Calculated properties

Compound & Space group & System & Method & Remark & Result \\
\hline
Ti2Cr2AlC3 & P63/mmc & - & LAK & - & density of states within about 0.4 eV of the Fermi level 0.324 states/eV per atom; spin polarisation near the Fermi level 33.49 %; largest spin moment on one atom 2.325 μB \\
In2Ag7Au3 & P2/m & Sn atom occupying an In lattice site (SnIn), 1 in every 4 substituted & LDA & - & density of states within about 0.4 eV of the Fermi level 0.323 states/eV per atom \\
Cu2GeS3 & Imm2 & F atom occupying a S lattice site (FS) (next to 2 Cu and 2 Ge), 1 in every 15 substituted & HSE06 & - & density of states within about 0.4 eV of the Fermi level 0.178 states/eV per atom \\
Pd6LaSi4 & P-6m2 & Sn atom occupying a Si lattice site (SnSi) (9-fold site), 1 in every 12 substituted & HSE06 & - & density of states within about 0.4 eV of the Fermi level 0.363 states/eV per atom \\
MgTi2O4 & Fd-3m & - & LDA & - & density of states within about 0.4 eV of the Fermi level 0.582 states/eV per atom \\
MgCaSb & I4/mmm & Hf atom occupying a Ca lattice site (HfCa), 1 in every 18 substituted & r2SCAN+SOC & - & density of states within about 0.4 eV of the Fermi level 0.212 states/eV per atom \\
Al5CuMn4 & P4/mmm & neutral Mn vacancy (VMn) (site 2 of 2), cell size N_atoms = 40 & N12 & - & density of states within about 0.4 eV of the Fermi level 0.570 states/eV per atom; spin polarisation near the Fermi level -29.03 %; net spin moment of the cell 33.72 μB; largest spin moment on one atom 2.412 μB \\
Au2LaGe2 & P4/nmm & neutral Au vacancy (VAu) (4-fold site), cell size N_atoms = 30 & HSE06 & - & density of states within about 0.4 eV of the Fermi level 0.321 states/eV per atom \\
Sc6Ag5Bi & C2/m & - & HSE06 & - & density of states within about 0.4 eV of the Fermi level 0.577 states/eV per atom \\
Au6LaSi2 & P4/mmm & - & HISS & - & density of states within about 0.4 eV of the Fermi level 0.308 states/eV per atom \\
Pt6MoMg & P4/mmm & neutral Pt vacancy (VPt) (next to 4 Mo and 8 Pt), cell size N_atoms = 32 & HSE12s & - & density of states within about 0.4 eV of the Fermi level 0.462 states/eV per atom \\
Pd5Co & R32 & - & HISS & - & density of states within about 0.4 eV of the Fermi level 0.538 states/eV per atom; spin polarisation near the Fermi level -53.87 %; largest spin moment on one atom 2.708 μB \\
WC-type NbN & P-6m2 & Fe atom occupying a Nb lattice site (FeNb), 1 in every 18 substituted & HSE06 & - & density of states within about 0.4 eV of the Fermi level 0.073 states/eV per atom; spin polarisation near the Fermi level 35.09 %; net spin moment of the cell 2.917 μB; largest spin moment on one atom 3.340 μB \\
Sc4GaC2Sb & P-6m2 & neutral C vacancy, 32-atom cell & MS1 & - & density of states within about 0.4 eV of the Fermi level 0.398 states/eV per atom \\
V3Al & P4/mmm & - & N12-SX & - & density of states within about 0.4 eV of the Fermi level 0.523 states/eV per atom \\
Pt6Pd2Cu & P-6m2 & Ir substituting for Pt (next to 3 Pd and 9 Pt), 4.17% Ir & r2SCAN+D3(BJ)+SOC & doubtful & density of states within about 0.4 eV of the Fermi level 1.171 states/eV per atom \\